First-principles data

## RhPd₃Si₂ (P-62m, hexagonal)
r2SCAN results
energy of formation: -0.70 eV/atom

## Tl₂TeCl₆ (Fm-3m, cubic)
r2SCAN+rVV10 results
energy of formation: -1.03 eV/atom

## RbNaLiTlF₆ (P2₁, monoclinic)
r2SCAN results
energy of formation: -2.63 eV/atom

## NaNb8C6S4 (P2/m)
r2SCAN results
energy of formation: -0.92 eV/atom